First-principles data

* Ca4BiPO in I4mm: HSE06 calculated VBM–CBM gap 1.75 eV
* Rb3SmDy2S6 in C2/m: HSE06 (remark: 4f levels left out) calculated VBM–CBM gap 3.17 eV
* RbNa2Ge2Br7 in Imm2: r²SCAN+rVV10 calculated VBM–CBM gap 1.50 eV
* strontium sulfate (SrSO4) in Pnma: HSE06 calculated VBM–CBM gap 7.75 eV